First-principles data

## α-cristobalite SiO2(101) with 4.9 single silanols per nm², reaction O-MoCl4* + H2S → O-MoCl3(SH)* + HCl (co-reactant's ligand exchange; following O-H* + MoCl5 → O-MoCl4* + HCl; the grafted Mo is bonded to one O of the surface), 1.63 nm² cell
transition-state theory on rev-vdW-DF2//r²SCAN+rVV10 results
remark: r2SCAN+rVV10 missed its lab check on barriers; the products lie above the transition state
log10 of the rate constant of crossing the barrier in s⁻¹ (from the adsorbed state, 300 °C): 6.8
log10 of the rate constant of crossing the barrier in s⁻¹ (from the adsorbed state, 400 °C): 7.7